First-principles data

4H-SiC(11-20) + 7.5 HF/nm² (adsorbed on the bare surface), removal of one surface atom as CF4(g), cell area 1.07 nm² | r2SCAN+rVV10 (remark: not checked against measurements; an upper bound) | lowest-energy removal cost among the sites examined, any ligands taken off the surface: 14.11 eV
β-Ga2O3, substitutional Cr impurity at the Ga site (Cr_Ga), octahedral Ga site, charge state +1, 2 unpaired electrons, no free-carrier scattering, 1×10²⁰ cm⁻³ | r2SCAN + T-matrix and Boltzmann transport (remark: this method missed its lab check on dopants that give free carriers; the defect's scattering is probably a little low; leaves out scattering by the defect's spin or reorientation; the change in the bonds probably reaches beyond the atoms calculated; the longest shear waves are probably too slow) | mean phonon-defect scattering rate τ⁻¹ at a frequency of 1 THz: 0.38 ns⁻¹
ZrO2 [No. 14], monoclinic baddeleyite phase, a < b < c, β = 99°, sheared on the (011) plane in the [100] direction, other stresses relaxed to zero | DFT (PBEsol) | true stress in shear at 1.4% strain: 1.31 GPa | true stress in shear at 3.5% strain: 3.21 GPa | true stress in shear at 7% strain: 6.19 GPa | true stress in shear at 10.5% strain: 8.96 GPa | true stress in shear at 12.2% strain: 10.2 GPa | true stress in shear at 14% strain: 11.5 GPa
SiH3SiH* → SiH3* + SiH* on the Mo/Si-terminated tetragonal MoSi2(110) surface | harmonic transition-state theory on RPBE//rev-vdW-DF2 | log10(k_1/s⁻¹), forward step, T = 200 °C: 6.5 | log10(k_1/s⁻¹), forward step, T = 300 °C: 7.6 | log10(k_1/s⁻¹), forward step, T = 400 °C: 8.5 | 300 °C reverse rate constant per site at unit coverages, log10(k/s⁻¹): 8.5